First-principles data

non-crystalline SiO$_2$ with 4.1 surface OH groups per square nanometer, tris(methylcyclopentadienyl)yttrium adsorbed on a full inhibitor layer of (dimethylamino)trimethylsilane (bound by SiMe3(NMe2) + H* → SiC3H9* + C2H7N; 2.8 per nm²), less one molecule per cell,, 1.45 nm² cell / HSE06-D3(BJ)//r2SCAN+rVV10 (remark: not checked against measurements; one patch of a glass that a learned potential made; the slab has a lower form) / molecular ΔE$_{ads}$ (negative for binding) -1.03 eV